HeCuF3 [R-3c] by r²SCAN -> net magnetization 0.0 μ_B/atom
Br2 Cu3 O4 Ra2 [#139] by r²SCAN -> net magnetization 0.1 μ_B/atom
Al2 Fe1 Ni1 [#123] by r²SCAN -> net magnetization 0.0 μ_B/atom
Gd1 Lu1 Ni4 [#216] by r²SCAN -> net magnetization 0.0 μ_B/atom
Hf2 N4 Ti1 [#160] by r²SCAN -> net magnetization 0.0 μ_B/atom
Ba3 Mg1 O8 Ti2 [#164] by r²SCANh -> net magnetization 0.0 μ_B/atom
B6 Lu2 Y1 [#191] by r²SCAN -> net magnetization 0.0 μ_B/atom
Ge6 Nb1 V6 [#191] by r²SCAN -> net magnetization 0.0 μ_B/atom
RhGa3 [P42/mnm] by r²SCAN -> net magnetization 0.0 μ_B/atom
Cr3 N1 Pt1 [#115] by r²SCAN -> net magnetization 0.0 μ_B/atom
Hg2 Se4 Sn1 [#111] by r²SCAN+rVV10 -> net magnetization 0.0 μ_B/atom
Co1 O3 Tl1 [#62] by r²SCAN -> net magnetization 0.0 μ_B/atom
MnVF6 [P-1] by r²SCAN+U -> net magnetization 0.8 μ_B/atom
S4 Yb2 Zr1 [#139] by BEEF-vdW -> net magnetization 0.0 μ_B/atom
Ca1 Cl1 F2 Li1 [#129] by r²SCAN -> net magnetization 0.0 μ_B/atom
AcCuSn [P42mc] by r²SCAN -> net magnetization 0.0 μ_B/atom